ωB97M-V/SMD//B3LYP-D4 predicts that the aqueous cleavage of the Sn-O bond of Sn(OH)3-OGa(OH)2(H2O) (a cluster model of an oxide of In, Ga, Zn or Sn, such as IGZO or ITO) by H3PO4 (3 further explicit waters, etchant at 1 mol/L, a path on which the metal first binds the new group) (remark: this method missed its lab check; rough, as its top isn't a saddle; the metal has fewer neighbors than in many solids, so may react far more easily than its film; the metal may hold too few waters; ωB97M-V's barriers on metals are below measured ones; forms with a further bridge, which can be much lower, were left out) has a Gibbs energy of activation at 25 °C taken as the largest increase from the reactants or any preceding minimum of 60.6 kJ/mol and a log10 of the pseudo-first-order Eyring rate constant per bond in s⁻¹ at 25 °C and 1 mol/L etchant of 2.2.
rev-vdW-DF2//r²SCAN+rVV10 predicts that the etch step *GaF2 + *N + HF(g) + H2O(g) → *GaF2-F + *N-H + H2O(g) (HF splitting its H-F bond over GaF2 and N, with H2O as the proton's relay) on GaN(0001), with three F for every four top Ga atoms (1.05 nm² cell) (remark: not checked against measurements; other bonds change too; the polar slab has an unscreened field) has an overall reaction energy, separated reactants to separated products of -0.55 eV.